HSE06 hybrid DFT gives substitutional W on an In site near the amorphous HfO2/amorphous In3GaZn2O8 interface (0.7 Å from interface 2 in a-In3GaZn2O8, coordinated by 6 O) (remark: one site in one model; one charge is only metastable; includes a wider rearrangement of the stack; not converged with the cell's size; includes rebonding) a vertical defect level above the valence band edge of amorphous In3GaZn2O8, charge state +2 to +3 of 1.09 eV, a reorganisation energy released in charge state +3 after vertical charge transition from +2 of 2.64 eV and a configuration-coordinate difference ΔQ between the +3 and +2 charge states of 25.6 amu^½ Å.

HSE06 hybrid DFT gives substitutional N on an O site near the amorphous Al2O3/amorphous In3GaZn2O8 interface (z = 2.4 Å into a-In3GaZn2O8 (z = 0 at interface 1), bonding neighbors: 2 Ga, 1 Zn) (remark: one site in one model; a metastable level; the glass itself may hold the carrier; includes a wider rearrangement of the stack; not converged with the cell's size; this method missed its lab check; includes rebonding) a vertical defect level above the valence band edge of amorphous In3GaZn2O8, charge state 0 to +1 of 0.05 eV, a reorganisation energy released in charge state +1 after vertical charge transition from 0 of 1.48 eV and a configuration-coordinate difference ΔQ between the +1 and 0 charge states of 16.4 amu^½ Å.